Relaxed structures from a DFT study of Be on Ga's site next to Te on Sb's site in GaSb (F-43m)

They can include metastable forms and reference structures, such as a clean host or a free molecule. Learned potentials proposed many of the starting structures, and made any amorphous part.

A periodic cell (BeGa127Sb127Te), relaxed in HSE06:
256
Lattice="-12.2812 12.2812 12.2812 12.2812 -12.2812 12.2812 12.2812 12.2812 -12.2812" pbc="T T T"
Sb 10.746 10.746 -10.746
Ga 9.21 9.21 -9.212
Sb 7.678 10.746 -7.674
Ga 6.139 9.21 -6.141
Ga 12.278 9.21 -6.144
Ga 9.213 12.283 -6.138
Ga 6.14 15.354 -6.141
Sb 16.886 4.611 -4.6
Sb 7.675 7.672 -4.608
Sb 13.813 7.674 -4.607
Sb 4.605 10.746 -4.604
Sb 10.751 10.746 -4.6
Sb 7.676 13.818 -4.604
Sb 4.606 16.893 -4.608
Ga 6.137 6.126 -3.085
Ga 12.277 6.137 -3.073
Ga 3.07 9.211 -3.068
Ga 9.207 9.21 -3.072
Ga 6.139 12.283 -3.071
Ga 3.069 15.356 -3.071
Sb 16.886 1.534 -1.536
Sb 1.538 4.606 -1.537
Sb 7.675 4.603 -1.539
Sb 13.813 4.603 -1.537
Sb 4.607 7.668 -1.543
Sb 10.743 7.674 -1.537
Sb 16.873 7.683 -1.528
Sb 1.535 10.747 -1.532
Sb 7.674 10.746 -1.536
Sb 13.822 10.733 -1.528
Sb 4.605 13.82 -1.536
Sb 1.533 16.887 -1.532
Ga 3.072 0.003 -0.001
Ga 9.21 0 -0.001
Ga -0.001 3.075 -0.001
Ga 6.139 3.07 -0.001
Ga 12.278 3.067 -0.001
Ga 18.423 3.066 -0.001
Ga 3.07 6.143 0
Ga 9.207 6.139 -0.001
Ga 15.352 6.128 0.002
Ga -0.003 9.219 0.008
Ga 6.137 9.207 -0.004
Ga 12.268 9.212 0.002
Ga 3.069 12.285 0.002
Ga 9.206 12.283 -0.001
Ga -0.005 15.353 0.004
Ga 6.141 15.357 -0.003
Ga 3.07 18.424 0
Ga 0.001 21.492 0
Sb 4.604 -1.536 1.535
Sb 10.747 -1.535 1.535
Sb 16.885 -1.535 1.534
Sb 1.534 1.538 1.535
Sb 7.677 1.537 1.535
Sb 13.815 1.534 1.535
Sb 19.96 1.534 1.535
Sb -1.538 4.612 1.536
Sb 4.605 4.606 1.535
Sb 10.751 4.611 1.535
Sb 16.888 4.6 1.537
Sb 1.535 7.679 1.536
Sb 7.673 7.675 1.535
Sb 13.823 7.683 1.523
Sb 4.605 10.745 1.534
Sb 10.74 10.748 1.537
Sb 1.532 13.816 1.537
Sb 7.674 13.82 1.535
Sb 4.605 16.888 1.535
Sb 1.527 19.949 1.537
Ga 15.353 -3.071 3.074
Ga -0.001 0.002 3.069
Ga 6.14 0 3.07
Ga 12.28 -0.001 3.072
Ga 18.422 0 3.071
Ga -3.07 3.073 3.07
Ga 3.066 3.076 3.071
Ga 9.213 3.073 3.072
Ga 15.35 3.066 3.072
Ga 6.139 6.14 3.072
Ga 12.286 6.146 3.077
Ga 18.42 6.137 3.069
Ga -0.01 6.155 3.073
Ga 3.069 9.213 3.074
Ga 9.206 9.209 3.073
Ga 15.326 9.186 3.115
Ga -3.098 9.267 3.109
Ga -0.009 12.284 3.073
Ga 6.139 12.282 3.071
Ga 12.277 12.28 3.069
Ga 3.069 15.351 3.07
Ga -0.015 18.407 3.068
Ga 3.066 21.488 3.068
Sb 4.604 -4.606 4.604
Sb 1.534 -1.536 4.604
Sb 7.678 -1.535 4.604
Sb 13.815 -1.535 4.608
Sb -1.534 1.537 4.606
Sb 4.605 1.538 4.604
Sb 10.747 1.536 4.607
Sb 16.886 1.534 4.609
Sb -4.603 4.609 4.608
Sb 1.529 4.613 4.606
Sb 7.676 4.607 4.607
Sb 13.819 4.606 4.607
Sb -1.55 7.694 4.603
Sb 4.605 7.675 4.609
Sb 10.746 7.678 4.607
Sb 1.532 10.748 4.606
Sb 7.674 10.746 4.609
Sb -1.55 13.815 4.604
Sb 4.605 13.819 4.608
Sb 1.531 16.884 4.605
Sb -1.539 19.953 4.605
Ga 9.215 -6.141 6.142
Ga 6.142 -3.072 6.136
Ga 12.281 -3.071 6.145
Ga 3.068 0.002 6.136
Ga 9.21 0 6.143
Ga 15.348 0.001 6.146
Ga -0.001 3.075 6.142
Ga 6.14 3.07 6.143
Ga 12.28 3.071 6.145
Ga 3.068 6.14 6.145
Ga 9.211 6.14 6.145
Ga 15.351 6.148 6.138
Ga -3.07 6.151 6.142
Ga -0.006 9.215 6.143
Ga 6.141 9.207 6.146
Ga 12.288 9.21 6.138
Ga -6.102 9.266 6.113
Ga -3.116 12.261 6.095
Ga 3.069 12.281 6.14
Ga 9.213 12.281 6.141
Ga -0.009 15.346 6.135
Ga 6.142 15.354 6.144
Ga -3.077 18.414 6.135
Ga 3.069 18.42 6.138
Sb 10.75 -7.676 7.675
Sb 7.677 -4.602 7.677
Sb 13.819 -4.607 7.676
Sb 4.607 -1.533 7.67
Sb 10.744 -1.534 7.682
Sb 1.537 1.537 7.677
Sb 7.678 1.538 7.679
Sb 13.811 1.535 7.683
Sb -1.536 4.61 7.675
Sb 4.606 4.603 7.682
Sb 10.745 4.605 7.68
Sb -4.609 7.694 7.662
Sb 1.533 7.679 7.676
Sb 7.675 7.671 7.683
Sb 13.819 7.679 7.679
Sb 4.605 10.746 7.677
Sb 10.752 10.747 7.674
Sb -1.559 10.754 7.653
Sb -4.608 13.815 7.662
Sb 1.531 13.816 7.673
Sb 7.677 13.817 7.677
Sb -1.538 16.884 7.673
Ga 9.215 -9.21 9.21
Ga 6.146 -6.135 9.216
Ga 12.282 -6.139 9.212
Ga 3.071 -3.069 9.198
Ga 9.208 -3.07 9.219
Ga 0.005 0.006 9.217
Ga 6.139 -0.001 9.207
Ga 12.271 0.003 9.225
Ga -3.07 3.075 9.21
Ga 3.07 3.068 9.219
Ga 9.211 3.071 9.222
Ga 0.001 6.142 9.212
Ga 6.143 6.131 9.225
Ga 12.282 6.142 9.212
Ga -6.138 6.155 9.201
Ga -9.204 9.219 9.208
Ga -3.069 9.215 9.206
Ga 3.07 9.21 9.213
Ga 9.215 9.209 9.211
Ga -6.138 12.284 9.203
Ga -0.015 12.278 9.196
Ga 6.142 12.28 9.211
Ga -3.077 15.346 9.203
Ga 3.069 15.348 9.209
Ga -9.208 15.353 9.206
Sb 7.677 -7.675 10.749
Sb 10.749 -4.602 10.749
Sb -1.535 1.537 10.749
Sb -4.606 4.613 10.741
Sb 1.538 4.608 10.75
Sb -7.675 7.679 10.746
Sb -1.535 7.679 10.745
Sb 4.606 7.676 10.749
Sb 10.746 7.674 10.749
Sb -10.744 10.747 10.746
Sb -4.606 10.748 10.743
Sb 1.527 10.748 10.738
Sb 7.678 10.746 10.745
Sb -7.674 13.816 10.743
Sb -1.539 13.816 10.742
Sb 7.688 -1.507 10.755
Sb 4.633 1.548 10.756
Sb 10.731 1.532 10.765
Sb 7.673 4.591 10.765
Ga 9.208 -6.133 12.281
Ga 6.186 -3.096 12.256
Ga 3.044 0.045 12.255
Ga 9.183 0.039 12.337
Ga 6.179 3.043 12.337
Ga 0.007 3.068 12.281
Ga -3.066 6.141 12.28
Ga 3.077 6.138 12.289
Ga 9.212 6.135 12.285
Ga -6.138 9.213 12.28
Ga 0.001 9.211 12.281
Ga 6.144 9.21 12.283
Ga 3.066 12.279 12.277
Ga 9.216 12.282 12.278
Sb 7.688 -4.596 13.844
Sb 10.738 -1.532 13.82
Sb 1.544 1.548 13.844
Sb -1.53 4.604 13.818
Sb 4.608 4.598 13.82
Sb 10.722 4.582 13.824
Sb -4.603 7.675 13.816
Sb 1.538 7.676 13.817
Sb 7.675 7.673 13.818
Te 4.673 -1.467 13.884
Sb 7.571 1.431 13.917
Ga 9.165 3.025 15.332
Be 6.149 0.009 15.361
Ga 3.125 3.042 15.39
Ga -3.068 3.07 15.352
Ga -6.139 6.14 15.35
Ga 0.014 6.131 15.355
Ga 6.143 6.132 15.354
Ga -3.065 9.207 15.352
Sb 7.571 -1.434 16.782
Sb 4.706 1.43 16.782
Sb 4.632 -4.596 16.899
Sb 1.544 -1.508 16.899
Sb -1.532 1.538 16.889
Sb -4.604 4.607 16.888
Sb 1.554 4.591 16.884
Sb 7.673 4.591 16.885
Sb -1.528 7.671 16.887
Sb 4.607 7.673 16.887
Ga 3.125 0.038 18.394
Ga 6.12 3.025 18.376
Ga 0.01 3.071 18.423
Ga 3.074 6.136 18.424
Sb 4.608 -1.532 19.949
Sb 1.554 1.532 19.943
Sb 4.612 4.582 19.934
Ga 0.014 0.003 21.482
Sb -1.528 1.535 23.022

A periodic cell (BeGa127Sb127Te), relaxed in DD-r2SCAN (6.5% exact exchange):
256
Lattice="-12.2437 12.2437 12.2437 12.2437 -12.2437 12.2437 12.2437 12.2437 -12.2437" pbc="T T T"
Sb 10.713 10.713 -10.714
Ga 9.182 9.181 -9.184
Sb 7.654 10.713 -7.65
Ga 6.12 9.181 -6.122
Ga 12.241 9.182 -6.125
Ga 9.185 12.245 -6.119
Ga 6.121 15.306 -6.122
Sb 16.834 4.596 -4.586
Sb 7.651 7.649 -4.594
Sb 13.771 7.65 -4.594
Sb 4.59 10.713 -4.591
Sb 10.717 10.712 -4.586
Sb 7.652 13.775 -4.59
Sb 4.592 16.84 -4.594
Ga 6.118 6.108 -3.075
Ga 12.24 6.119 -3.064
Ga 3.059 9.183 -3.059
Ga 9.179 9.182 -3.063
Ga 6.119 12.245 -3.061
Sb 1.532 4.592 -1.532
Sb 7.651 4.589 -1.534
Sb 13.771 4.589 -1.532
Sb 4.592 7.645 -1.538
Sb 10.71 7.65 -1.532
Sb 16.822 7.658 -1.525
Sb 1.529 10.714 -1.528
Sb 7.649 10.713 -1.531
Sb 13.779 10.701 -1.525
Sb 4.59 13.777 -1.531
Sb 1.528 16.835 -1.528
Ga 3.062 0.003 -0.002
Ga 9.182 -0.001 -0.001
Ga 6.12 3.061 -0.001
Ga 12.241 3.057 -0.001
Ga 18.367 3.056 -0.001
Ga 3.059 6.123 0
Ga 9.179 6.12 -0.001
Ga 15.306 6.109 0.002
Ga -0.004 9.19 0.008
Ga 6.118 9.179 -0.004
Ga 12.23 9.184 0.002
Ga 3.058 12.247 0.002
Ga 9.177 12.245 -0.001
Ga -0.005 15.306 0.003
Ga 6.121 15.309 -0.004
Ga 3.06 18.367 -0.001
Ga 0.001 21.426 -0.001
Sb 4.59 -1.532 1.53
Sb 10.713 -1.531 1.53
Sb 16.833 -1.532 1.53
Sb 1.529 1.533 1.53
Sb 7.654 1.532 1.53
Sb 13.773 1.528 1.53
Sb 19.898 1.529 1.53
Sb -1.534 4.597 1.532
Sb 4.59 4.592 1.53
Sb 10.717 4.596 1.53
Sb 16.836 4.585 1.532
Sb 1.529 7.655 1.531
Sb 7.649 7.651 1.53
Sb 13.779 7.658 1.518
Sb 4.59 10.712 1.53
Sb 10.706 10.715 1.532
Sb 1.527 13.774 1.532
Sb 7.65 13.777 1.53
Sb 4.59 16.836 1.53
Sb 1.522 19.888 1.532
Ga 15.306 -3.063 3.064
Ga -0.001 0.001 3.059
Ga 6.121 0 3.06
Ga 12.243 -0.002 3.063
Ga 18.365 -0.002 3.061
Ga -3.062 3.062 3.061
Ga 3.057 3.066 3.061
Ga 9.185 3.063 3.062
Ga 15.303 3.056 3.063
Ga -0.01 6.135 3.064
Ga 6.119 6.121 3.063
Ga 12.248 6.126 3.067
Ga 18.364 6.117 3.06
Ga -3.087 9.235 3.099
Ga 3.058 9.184 3.064
Ga 9.177 9.181 3.063
Ga 15.276 9.155 3.106
Ga -0.009 12.247 3.064
Ga 6.12 12.244 3.061
Ga 12.239 12.242 3.06
Ga 3.059 15.304 3.06
Ga -0.014 18.352 3.058
Ga 3.057 21.423 3.058
Sb 1.529 -1.531 4.589
Sb 7.654 -1.531 4.59
Sb 13.773 -1.531 4.594
Sb -1.53 1.532 4.592
Sb 4.59 1.533 4.59
Sb 10.714 1.531 4.593
Sb 16.834 1.529 4.594
Sb -4.59 4.594 4.594
Sb 1.525 4.598 4.591
Sb 7.652 4.592 4.593
Sb 13.776 4.592 4.593
Sb -1.544 7.669 4.589
Sb 4.59 7.651 4.594
Sb 10.713 7.655 4.593
Sb 1.527 10.715 4.592
Sb 7.65 10.713 4.594
Sb -1.545 13.773 4.59
Sb 4.59 13.776 4.594
Sb 1.526 16.832 4.591
Sb -1.534 19.892 4.591
Ga 9.186 -6.123 6.123
Ga 6.123 -3.062 6.117
Ga 12.242 -3.063 6.126
Ga 3.059 0.002 6.117
Ga 9.182 0 6.124
Ga 15.3 0 6.127
Ga -0.001 3.064 6.123
Ga 6.121 3.061 6.124
Ga 12.242 3.061 6.126
Ga -3.061 6.131 6.123
Ga 3.059 6.121 6.126
Ga 9.183 6.121 6.126
Ga 15.304 6.129 6.119
Ga -6.084 9.235 6.096
Ga -0.005 9.186 6.124
Ga 6.121 9.179 6.127
Ga 12.25 9.182 6.119
Ga -3.104 12.224 6.08
Ga 3.059 12.243 6.122
Ga 9.184 12.244 6.122
Ga -0.008 15.299 6.116
Ga 6.122 15.307 6.125
Ga -3.067 18.358 6.116
Ga 3.059 18.364 6.119
Sb 4.593 -1.529 7.646
Sb -4.594 7.669 7.639
Sb -1.553 10.72 7.631
Sb 10.718 10.714 7.65
Sb -4.593 13.773 7.639
Sb 1.526 13.774 7.65
Sb 10.716 -7.653 7.652
Sb 7.653 -4.589 7.653
Sb 13.776 -4.593 7.653
Sb 10.71 -1.53 7.658
Sb 1.533 1.532 7.653
Sb 7.654 1.533 7.655
Sb 13.768 1.53 7.659
Sb -1.532 4.595 7.652
Sb 4.592 4.589 7.658
Sb 10.712 4.591 7.656
Sb 7.651 7.647 7.659
Sb 1.528 7.654 7.653
Sb 13.777 7.655 7.655
Sb 4.59 10.713 7.653
Sb 7.653 13.775 7.654
Sb -1.533 16.833 7.65
Ga 9.186 -9.182 9.182
Ga 6.127 -6.117 9.187
Ga 12.244 -6.121 9.184
Ga 3.062 -3.059 9.17
Ga 9.18 -3.061 9.19
Ga 0.004 0.006 9.187
Ga 6.12 -0.001 9.179
Ga 12.234 0.003 9.196
Ga -3.061 3.064 9.182
Ga 3.06 3.058 9.19
Ga 9.183 3.062 9.192
Ga 15.302 3.065 9.182
Ga -6.12 6.135 9.174
Ga 0 6.123 9.184
Ga 6.124 6.112 9.196
Ga 12.244 6.123 9.184
Ga -9.176 9.19 9.18
Ga -3.06 9.186 9.178
Ga 3.06 9.182 9.185
Ga 9.186 9.181 9.182
Ga -6.12 12.247 9.175
Ga -0.014 12.241 9.169
Ga 6.123 12.242 9.182
Ga -9.18 15.306 9.178
Ga -3.067 15.299 9.175
Ga 3.059 15.301 9.181
Sb 7.653 -7.652 10.716
Sb 10.715 -4.588 10.717
Sb 7.664 -1.504 10.722
Sb -1.531 1.532 10.716
Sb 4.618 1.543 10.722
Sb 10.7 1.528 10.73
Sb -4.592 4.598 10.708
Sb 1.533 4.594 10.717
Sb 7.649 4.578 10.73
Sb -7.652 7.655 10.713
Sb -1.531 7.654 10.712
Sb 4.591 7.651 10.716
Sb 10.713 7.651 10.716
Sb -10.711 10.714 10.713
Sb -4.592 10.715 10.71
Sb 1.522 10.714 10.706
Sb 7.654 10.712 10.712
Sb -7.651 13.774 10.71
Sb -1.534 13.774 10.71
Sb 4.59 13.772 10.712
Ga 12.242 -9.179 12.242
Ga 9.18 -6.115 12.243
Ga 6.166 -3.089 12.216
Ga 3.033 0.045 12.216
Ga 0.006 3.058 12.243
Ga -3.057 6.121 12.242
Ga 9.184 6.117 12.247
Ga -6.119 9.184 12.242
Ga 0.001 9.182 12.244
Ga 6.124 9.181 12.245
Ga 3.057 12.24 12.24
Ga 9.187 12.244 12.24
Ga 9.157 0.038 12.296
Ga 6.159 3.035 12.296
Ga 3.068 6.119 12.251
Sb 7.664 -4.583 13.801
Te 4.654 -1.468 13.837
Sb 10.705 -1.527 13.778
Sb 1.539 1.543 13.801
Sb -1.526 4.589 13.775
Sb 4.594 4.584 13.778
Sb 10.691 4.57 13.781
Sb 7.652 7.649 13.776
Sb -4.589 7.651 13.773
Sb 1.532 7.651 13.775
Sb 7.554 1.432 13.869
Be 6.135 0.014 15.318
Ga 3.113 3.035 15.343
Ga 9.14 3.018 15.285
Ga -3.06 3.061 15.305
Ga -6.121 6.121 15.303
Ga 0.012 6.112 15.307
Ga 6.124 6.114 15.308
Ga -3.057 9.179 15.305
Sb 7.554 -1.435 16.737
Sb 4.686 1.432 16.737
Sb 4.618 -4.583 16.848
Sb 1.539 -1.504 16.848
Sb -1.529 1.533 16.838
Sb -4.591 4.592 16.836
Sb 1.547 4.578 16.833
Sb 7.65 4.578 16.834
Sb -1.525 7.647 16.835
Sb 4.593 7.649 16.835
Sb -7.654 7.651 16.833
Ga 3.113 0.038 18.34
Ga 6.102 3.018 18.323
Ga 0.009 3.062 18.367
Ga 3.063 6.117 18.367
Sb 4.594 -1.527 19.888
Sb 1.547 1.528 19.883
Sb 4.598 4.57 19.875
Ga 0.012 0.003 21.417
Sb -1.525 1.53 22.952

A periodic cell (BeGa127Sb127Te), relaxed in r2SCAN:
256
Lattice="-12.2643 12.2643 12.2643 12.2643 -12.2643 12.2643 12.2643 12.2643 -12.2643" pbc="T T T"
Sb 10.731 10.731 -10.732
Ga 9.197 9.197 -9.199
Sb 7.667 10.731 -7.663
Ga 6.131 9.197 -6.132
Ga 12.262 9.197 -6.135
Ga 9.2 12.265 -6.129
Ga 6.132 15.332 -6.132
Sb 16.862 4.604 -4.594
Sb 7.664 7.661 -4.602
Sb 13.795 7.663 -4.601
Sb 4.598 10.731 -4.598
Sb 10.736 10.73 -4.594
Sb 7.665 13.798 -4.598
Sb 4.599 16.869 -4.601
Ga 6.129 6.118 -3.08
Ga 12.261 6.129 -3.069
Ga 3.064 9.198 -3.064
Ga 9.194 9.197 -3.068
Ga 6.13 12.266 -3.066
Sb 1.535 4.599 -1.535
Sb 7.664 4.596 -1.537
Sb 13.795 4.597 -1.535
Sb 4.6 7.657 -1.541
Sb 10.728 7.663 -1.535
Sb 16.85 7.671 -1.527
Sb 1.532 10.732 -1.53
Sb 7.662 10.731 -1.534
Sb 13.802 10.719 -1.527
Sb 4.598 13.8 -1.534
Sb 1.531 16.864 -1.531
Ga 3.067 0.003 -0.002
Ga 9.197 -0.001 -0.001
Ga 6.131 3.066 -0.001
Ga 12.262 3.063 -0.001
Ga 18.398 3.061 -0.001
Ga 3.064 6.134 0
Ga 9.194 6.13 -0.001
Ga 15.331 6.119 0.002
Ga -0.004 9.206 0.008
Ga 6.128 9.194 -0.004
Ga 12.251 9.2 0.002
Ga 3.064 12.267 0.002
Ga 9.193 12.266 -0.001
Ga -0.006 15.332 0.003
Ga 6.132 15.335 -0.004
Ga 3.065 18.398 -0.001
Ga 0.001 21.462 -0.001
Sb 4.597 -1.534 1.532
Sb 10.731 -1.534 1.533
Sb 16.862 -1.534 1.532
Sb 1.531 1.536 1.532
Sb 7.667 1.535 1.533
Sb 13.796 1.531 1.533
Sb 19.932 1.531 1.533
Sb -1.536 4.604 1.534
Sb 4.598 4.6 1.533
Sb 10.736 4.604 1.532
Sb 16.865 4.593 1.535
Sb 1.532 7.668 1.534
Sb 7.662 7.664 1.533
Sb 13.802 7.671 1.521
Sb 4.597 10.73 1.532
Sb 10.724 10.733 1.535
Sb 1.529 13.797 1.535
Sb 7.663 13.8 1.533
Sb 4.598 16.864 1.533
Sb 1.525 19.922 1.534
Ga 15.331 -3.068 3.069
Ga -0.001 0.001 3.064
Ga 6.132 0 3.065
Ga 12.263 -0.002 3.068
Ga 18.396 -0.001 3.067
Ga -3.067 3.068 3.066
Ga 3.062 3.071 3.066
Ga 9.2 3.069 3.067
Ga 15.328 3.061 3.068
Ga -0.01 6.145 3.069
Ga 6.13 6.132 3.068
Ga 12.268 6.137 3.073
Ga 18.395 6.128 3.065
Ga 3.064 9.2 3.069
Ga 9.193 9.197 3.068
Ga 15.302 9.17 3.112
Ga -3.093 9.251 3.105
Ga -0.009 12.267 3.069
Ga 6.13 12.265 3.067
Ga 12.259 12.263 3.065
Ga 3.064 15.33 3.065
Ga -0.015 18.382 3.063
Ga 3.062 21.459 3.063
Sb 1.531 -1.534 4.597
Sb 7.667 -1.534 4.598
Sb 13.796 -1.534 4.602
Sb -1.533 1.534 4.6
Sb 4.598 1.536 4.598
Sb 10.732 1.534 4.6
Sb 16.862 1.531 4.602
Sb -4.597 4.601 4.602
Sb 1.527 4.606 4.599
Sb 7.665 4.6 4.6
Sb 13.799 4.599 4.601
Sb -1.547 7.682 4.597
Sb 4.598 7.664 4.602
Sb 10.731 7.668 4.601
Sb 1.529 10.733 4.599
Sb 7.663 10.731 4.602
Sb -1.547 13.796 4.598
Sb 4.598 13.799 4.601
Sb 1.529 16.861 4.599
Sb -1.536 19.926 4.599
Ga 9.201 -6.133 6.133
Ga 6.133 -3.068 6.128
Ga 12.263 -3.068 6.137
Ga 3.064 0.002 6.128
Ga 9.197 0 6.134
Ga 15.326 0 6.137
Ga -0.002 3.07 6.133
Ga 6.132 3.066 6.134
Ga 12.263 3.067 6.136
Ga -3.066 6.142 6.133
Ga 3.064 6.131 6.137
Ga 9.198 6.131 6.136
Ga 15.329 6.139 6.13
Ga -0.006 9.201 6.134
Ga 6.132 9.194 6.137
Ga 12.271 9.198 6.13
Ga -6.094 9.251 6.106
Ga -3.11 12.245 6.089
Ga 3.064 12.263 6.132
Ga 9.199 12.264 6.132
Ga -0.008 15.325 6.127
Ga 6.133 15.333 6.135
Ga -3.072 18.389 6.127
Ga 3.065 18.394 6.129
Sb -1.556 10.738 7.644
Sb 10.734 -7.666 7.665
Sb 7.666 -4.597 7.666
Sb 13.799 -4.601 7.666
Sb 4.6 -1.531 7.659
Sb 10.728 -1.532 7.671
Sb 1.535 1.534 7.666
Sb 7.667 1.535 7.668
Sb 13.792 1.533 7.672
Sb -1.534 4.603 7.665
Sb 4.599 4.597 7.671
Sb 10.73 4.598 7.669
Sb -4.602 7.682 7.652
Sb 1.531 7.667 7.666
Sb 7.664 7.66 7.672
Sb 13.8 7.668 7.668
Sb 4.598 10.731 7.666
Sb 10.736 10.732 7.663
Sb -4.601 13.796 7.652
Sb 1.529 13.797 7.663
Sb 7.666 13.798 7.666
Sb -1.536 16.861 7.663
Ga 9.201 -9.198 9.198
Ga 6.138 -6.128 9.203
Ga 12.265 -6.132 9.199
Ga 3.067 -3.065 9.186
Ga 9.195 -3.067 9.206
Ga 0.004 0.006 9.203
Ga 6.13 -0.001 9.194
Ga 12.254 0.003 9.212
Ga -3.066 3.07 9.198
Ga 3.065 3.063 9.206
Ga 9.199 3.067 9.208
Ga 15.328 3.07 9.198
Ga -6.13 6.145 9.189
Ga 0 6.133 9.199
Ga 6.134 6.123 9.212
Ga 12.264 6.133 9.199
Ga -9.191 9.206 9.195
Ga -3.065 9.201 9.194
Ga 3.065 9.197 9.2
Ga 9.202 9.196 9.198
Ga -6.13 12.267 9.19
Ga -0.015 12.261 9.184
Ga 6.133 12.262 9.198
Ga -9.196 15.332 9.194
Ga -3.072 15.325 9.191
Ga 3.065 15.327 9.196
Sb 7.666 -7.665 10.734
Sb 10.733 -4.596 10.735
Sb 7.677 -1.506 10.74
Sb -1.533 1.534 10.734
Sb 4.626 1.546 10.74
Sb 10.717 1.531 10.749
Sb -4.6 4.606 10.726
Sb 1.536 4.602 10.735
Sb 7.662 4.586 10.749
Sb -7.665 7.668 10.731
Sb -1.533 7.667 10.73
Sb 4.599 7.664 10.734
Sb 10.731 7.663 10.734
Sb -10.729 10.732 10.731
Sb -4.6 10.733 10.728
Sb 1.525 10.732 10.724
Sb 7.667 10.73 10.73
Sb -7.664 13.797 10.728
Sb -1.536 13.797 10.728
Sb 4.598 13.795 10.73
Ga 6.177 -3.094 12.237
Ga 3.038 0.046 12.237
Ga 12.263 -9.194 12.263
Ga 9.195 -6.125 12.264
Ga 9.172 0.038 12.318
Ga 6.17 3.04 12.318
Ga 0.006 3.063 12.264
Ga -3.062 6.131 12.263
Ga 3.073 6.129 12.272
Ga 9.199 6.127 12.268
Ga -6.13 9.2 12.263
Ga 0.001 9.197 12.264
Ga 6.135 9.196 12.266
Ga 3.062 12.261 12.261
Ga 9.202 12.264 12.261
Sb 7.677 -4.591 13.825
Sb 10.723 -1.53 13.801
Sb 1.541 1.546 13.825
Sb -1.528 4.597 13.799
Sb 4.602 4.591 13.801
Sb 10.709 4.577 13.804
Sb -4.597 7.664 13.797
Sb 1.535 7.664 13.798
Sb 7.665 7.662 13.799
Te 4.663 -1.469 13.862
Sb 7.565 1.433 13.894
Be 6.144 0.012 15.343
Ga 9.155 3.023 15.311
Ga -3.065 3.066 15.331
Ga -6.131 6.132 15.329
Ga 0.012 6.123 15.333
Ga 6.134 6.124 15.334
Ga -3.062 9.194 15.331
Ga 3.118 3.04 15.369
Sb 7.565 -1.437 16.764
Sb 4.695 1.433 16.764
Sb 4.626 -4.591 16.876
Sb 1.541 -1.506 16.876
Sb -1.531 1.535 16.866
Sb -4.599 4.6 16.864
Sb 1.55 4.586 16.861
Sb 7.663 4.585 16.862
Sb -7.666 7.664 16.861
Sb -1.527 7.66 16.863
Sb 4.6 7.662 16.864
Ga 3.119 0.038 18.371
Ga 6.112 3.023 18.354
Ga 0.009 3.067 18.398
Ga 3.069 6.127 18.398
Sb 4.602 -1.53 19.922
Sb 1.55 1.531 19.916
Sb 4.605 4.577 19.908
Ga 0.012 0.003 21.453
Sb -1.527 1.533 22.991
